Computed values

hexagonal boron nitride, Mg_B-C_B, at the measured lattice, charge -1, spin 1/2, about C1 symmetry, nucleus: Mg with 4 N at 1.88 to 2.23 Å, part of the defect, 2.75 Å from the atom with the most spin; DFT-HSE06 (remark: this charge is never the stable one); quadrupole coupling eQVzz/h of ²⁵Mg: 9.08 MHz; field-gradient asymmetry η: 0.64; net spin on the atom (in its Voronoi cell): 0.023 electrons; net s spin on the atom (in its PAW sphere): 0.003 electrons; net p spin on the atom (in its PAW sphere): 0.004 electrons; net d spin on the atom (in its PAW sphere): 0.001 electrons
monoclinic gallia, Zn_Ga-F_O, charge +1, spin 1/2, on the Ga site with 4 O at a mean 1.84 Å and the O site with 3 Ga at a mean 1.91 Å, about C1 symmetry, nucleus: Zn with 3 O at 1.86 to 1.96 Å and 1 F at 2.02 Å, part of the defect, 1.96 Å from the atom with the most spin; PBEsol on HSE06 geometries (remark: the sign means little, as η is near 1); quadrupole coupling eQVzz/h of ⁶⁷Zn: 31.1 MHz
α-cristobalite SiO2(101) surface with 4.9 single silanol groups per nm², band of the O-C stretch of CH2 bonded to C and O (mixed with the skeletal bend at CH2 bonded to C and O; rock of CH2 bonded to C and O; the lower in wavenumber of 2 such; one mode per cell) at the reacting site after the step O-HfCl3* + glycol → O-HfCl2(OCH2CH2OH)* + HCl (earlier: HfCl4 binds at O-H and loses Cl as HCl), 1.6 nm² surface cell; DFT-PBEsol (remark: not checked against measurements; another conformer than in r2SCAN+rVV10; the product may have lower forms); infrared intensity (per cell, field normal to the surface): 140 km/mol
non-crystalline Ga-Zn oxide of metal composition Ga:Zn = 1:2, Zn atom (neighbours O at 1.85, 1.90 and 1.95 Å; nearest metal Zn at 2.87 Å; 2.6 Å from the defect) at an O vacancy (charge +2; the missing O was bonded to 2 Ga and 2 Zn; nearest metals Zn at 2.1 Å, Ga at 2.2 Å, Ga at 2.5 Å, Zn at 2.6 Å and Zn at 3.1 Å); HSE06 on r2SCAN geometries (remark: such values missed their lab check; a learned potential made the glass; includes a lasting rearrangement of the glass); quadrupole coupling C_Q of ⁶⁷Zn: 51.6 MHz; field-gradient asymmetry η: 0.71
Si-Br acid hydrolysis of Si(SiH3)3-Br with H3O⁺ (halogen-etched Si cluster model, aqueous), with 2 extra explicit water molecules and 1 M etchant, via an associative route; r2SCAN-D4/SMD//B3LYP-D4 (remark: this method missed its lab check; the change with temperature is unreliable; rough, as its top isn't a saddle; probably too high, as the hydronium must stay beside the bond); log10 of the Eyring rate per bond in s⁻¹ (80 °C, 1 mol/L of etchant): -1.2; log10 of the Eyring rate per bond in s⁻¹ (160 °C, 1 mol/L of etchant): -0.1
scandium trialuminide (No. 221), Nb_Sc at the (111) APB, displacement vector 1/2[1-10], relative to its bulk site; RPBE on rescaled r2SCAN geometries (VASP) (remark: not checked against measurements; the reference site may not be converged); site energy (1.2 Å from the fault's middle, beside 11 Al and 1 Sc): -0.382 eV; site energy (3.5 Å from the fault's middle, beside 12 Al): -0.084 eV
3C-carborundum, Fe_Si, 3C polytype, charge +2, spin 1, about Td symmetry, nucleus: Fe with 4 C at 1.91 Å, part of the defect and with the most spin; r2SCAN on HSE06 geometries (remark: transition-metal guests' couplings missed their lab check; may be spin-contaminated; the orbital term is left out, and may be large); isotropic ⁵⁷Fe hyperfine coupling a: -2.80 MHz; axial ⁵⁷Fe hyperfine coupling b (A∥ = a + 2b): 0.00 MHz
Al(N(CH3)2)I2 adsorbed on the Al-terminated (110) surface of D0₂₃ ZrAl3; rev-vdW-DF2 (remark: some starts fell apart, so it may be short-lived); longest Al-I bond length within the adsorbate: 2.74 Å